First-principles data

With sX-LDA, we obtain for C$_6$H$_{16}$Ga$_2$Cl$_4$N$_2$ (#2) a calculated band gap of 5.7 eV. Calculations on NaNbWO$_6$ (#113) ((001) in-plane biaxial strain of -1%) with r2SCAN yield a volume of 12 Å³ per atom. Calculations on Ag$_4$HgGe$_2$Te$_7$ (#9) with PBEsol yield a formation energy of 0.0 eV per atom. With PBEsol, we obtain for AuGa$_2$ (#225) a bulk modulus of 87 GPa.